a Ga dangling bond (backed by two As and one O) with added NH2 near the interface of Al2O3 on cation-terminated In0.5Ga0.5As(001) (0.4 Å into the In0.5Ga0.5As from interface 1, the upper cation-terminated (001) face of In0.5Ga0.5As against Al2O3) was studied in r²SCAN (remark: one site in one model; shallow levels aren't counted; a lower structure may be missing), where its equilibrium defect charge state across the full band gap of In₀.₅Ga₀.₅As equals 0.00 e.